Simulation summary

compound, symmetry, system, theory, remark, work function [eV]
Co2MnTa(110) surface, "Fm-3m, No. 225", film thickness 4.2 Å, vdW-DF-C09, doubtful: the result may owe much to the strain of another method's geometry, 4.30